1. CaMgS2 [R-3m, No. 166]: r2SCAN meta-GGA formation energy -2.04 eV atom⁻¹
2. SnGaMg6 [Amm2, No. 38]: HISS (remark: doubtful: the k-mesh, or the interpolation on it, may be too coarse) DOS within ~0.2 eV of EF 0.362 states/eV per atom
3. Mn2FeSi [P4/mmm], on the lattice of Mn2FeZn: vdW-DF-cx DOS within ~0.2 eV of EF 1.064 states/eV per atom, mean carrier speed at the Fermi energy 2.451 10⁵ m/s, spin polarisation of the electronic states near the Fermi level -15.39 %, largest local spin magnetic moment μ_spin 2.075 μ_B
4. Be5STe4 [R3m, No. 160], (10-10) plane strained biaxially by +1%: r2SCAN meta-GGA volume 21.3 Å^3/atom
5. zinc-blende GaSb [F-43m], +3% biaxial strain in the (110) plane: DFT-LDA volume 29.0 Å^3/atom
6. Hg2Zn3S3Te2 [R3m]: vdW-DF3-opt1 volume 25.2 Å^3/atom
7. ZrTa3Ga2 [Fmm2]: DFT (PBEsol) formation energy -0.33 eV atom⁻¹
8. Al3P2N [I-4m2, No. 119]: DFT (PBEsol) electron band mass 0.23 m_e